crystal & functional & result \\
\hline
Si³⁺–Si³⁺–O jump of Sb in model B of the SiO$_{2}$/Si(001) interface (entry 2, 2.26 Å Si–Si bond, 125° Si–O–Si angle) & r2SCAN (CP2K, on a learned potential's structure) & site energy difference (final site minus initial site) 0.559 eV; migration energy 0.559 eV \\
silicon contacted by amorphous Pt$_{0.50}$Si$_{0.50}$ (sample 1) with Sb in place of Si at site 1 of plane 4 (4 neighboring Si atoms) & a tunnelling model on r2SCAN (VASP, relaxed, force limit: 0.015, k points: 4, spin orbit: False) & base-10 logarithm of the contact resistivity in Ω·cm² -9.47 \\
Mo Σ5(310) GB with S inserted into cavity 1 & LDA (Quantum ESPRESSO, on a learned potential's structure) & mean segregation energy ΔE$_{seg}$ per point defect -2.55 eV \\
oxidative addition of the H$_{3}$Si–SiH$_{2}$OH bond to SiHF & HSE06 (PySCF) & activation barrier for insertion -10.16 kJ mol⁻¹; overall reaction energy -188.81 kJ mol⁻¹; S–T gap of the attacking species 138.64 kJ mol⁻¹ \\